Simulation summary

[MACE-MPA-0 (machine-learned potential)] GaPb3 (P63/mmc), +2% biaxial strain in the (0001) plane: strain energy E_s = 3.224 meV/atom, mean in-plane stress (negative in compression) = 0.841 GPa
[HSE06+D3(BJ)-ATM] Y2ScGaN4 (R-3m): theoretical min. direct gap = 2.500 eV